{"formula": "NaSr3YP3O12F", "sg": "P-3", "xc": "r2SCAN", "electron density of states mass [m_e]": 0.51, "effective density of conduction states at 300 K [per cm³]": 9.2e+18, "distance to the next conduction band [eV]": 0.99, "hole mass [m_e]": 12, "hole density of states mass [m_e]": 17, "effective density of valence states at 300 K [per cm³]": 1.7e+21}